Computed values

DFT (PBEsol) predicts that wz-AlN:Mg,Ge with 12.5% Mg and 12.5% Ge as percentages of all cation sites (stress-free, one quasi-random Al36Mg6Ge6N48 cell) has an ε11^S (static, ⊥ c) of 8.72 and a static relative permittivity εr along c at constant strain of 10.16.

transition-state theory on optB88-vdW//r²SCAN+rVV10 gives the reaction [C2H5O]* + Mo(NtBu)2(NMe2)2 → NMe2* + [C2H5O]Mo(NtBu)2(NMe2) (Mo(NtBu)2(NMe2)2 = bis(tert-butylimido)bis(dimethylamido)molybdenum) at a full inhibitor layer of ethanol (bound by EtOH + OH* → C2H5O* + H2O; 5.4 per nm²) on amorphous Al2O3 with 7.2 OH per nm² (1.11 nm² cell, gas at 10 Pa) (remark: not checked against measurements; in the adsorbed product the ligand only bridges to the surface; one patch of a glass that a learned potential made; the slab has a lower form; with estimated vibrations) a log10 k_des (k_des in s⁻¹) for the gaseous product at 250 °C of 11.6.

HSE06 ΔSCF on r²SCAN geometries predicts that an In atom (with a share of the trapped electrons; neighbours O at 2.08, 2.22 and 2.28 Å; nearest metal Zn at 2.75 Å; 3.24 Å from the defect) at interstitial H (charge -1; as a hydroxyl; nearest metals Zn at 2.5 Å, Zn at 2.6 Å, Ga at 2.7 Å, Zn at 2.8 Å and Ga at 3.2 Å) in InGaZnO4 quenched into the amorphous state at 3 K ps⁻¹ (remark: not checked against measurements; a learned potential made the glass; metals trap two of the electrons, and in HSE06 such forms are almost never as stable as charge +1; includes a lasting rearrangement of the glass; without the cell's charged background, about 0.2 eV higher per unit of positive charge) has an In 3d binding energy relative to the average for indium in the defect-free film of -0.25 eV.

HSE06 ΔSCF predicts that an O atom (bonded to 2 Si at 1.61 to 1.62 Å with an angle of 139°; 3.8 Å from the defect's centre; 3.0 Å into the amorphous SiO2 from the interface) at a Si dangling bond (backed by three Si, a centre of the Pb family) with added Cl (charge 0; 0.2 Å into the Si from the interface) in a stack of SiO2 on Si(001) (model 3) (remark: atoms' shifts narrowly missed their lab check; one small model of the interface) has an O 1s core-level shift (CLS) referenced to the same atom in the defect-free cell of -0.12 eV.

ωB97M-V/SMD//B3LYP-D4 with no outer waters predicts that aqueous [TiO(H3SiO4)(OH)2]⁻ (tetrahedral, singlet, ligand bound by 1 O, protonated at O ×3; ligand, in any protonation state: silicate) has a highest occupied molecular orbital (HOMO) energy of -10.604 eV, an ε_LUMO (orbital may be diffuse) of 0.635 eV, an implicit-solvent free energy of solvation of -299.6 kJ mol⁻¹ and a μ (center-of-mass origin) of 6.72 D.

transition-state theory on rev-vdW-DF2//r²SCAN+rVV10 predicts that the reaction WF6 → WF5* + F* at a full inhibitor layer of (dimethylamino)trimethylsilane (bound by SiMe3(NMe2) + H* → SiC3H9* + C2H7N; 2.8 per nm²), less one molecule per cell, on non-crystalline SiO2 with 4.1 surface OH groups per square nanometer (1.45 nm² cell, gas at 10 Pa) (remark: not checked against measurements; an unconfirmed saddle; one patch of a glass that a learned potential made; the slab has a lower form; with estimated vibrations) has a log10 of the forward rate constant from the adsorbed state (s⁻¹) at 400 °C of 5.4.

harmonic transition-state theory on RPBE//rev-vdW-DF2 predicts that the transfer of one O atom from adsorbed CH3NC(CH3)(O)NCH3 to the Ni(111) surface to leave adsorbed Me-amd (Me-amd: N,N'-dimethylacetamidinate) has a log₁₀ of the forward rate constant kf (s⁻¹) at 200 °C of 8.6, a log₁₀ of the forward rate constant kf (s⁻¹) at 300 °C of 9.5, a log₁₀ of the forward rate constant kf (s⁻¹) at 400 °C of 10.1 and a log10 of the reverse rate coefficient in s⁻¹ per surface site at 300 °C, for unit coverages of the reacting species of -4.3.

LAK + defect scattering theory gives N incorporated on the Si sublattice in hexagonal niobium silicide NbSi2 [P6222, No. 180] (remark: not checked against measurements) a direction-averaged residual resistivity per atomic percent in the dilute limit of 36.8 μΩ cm per at.%.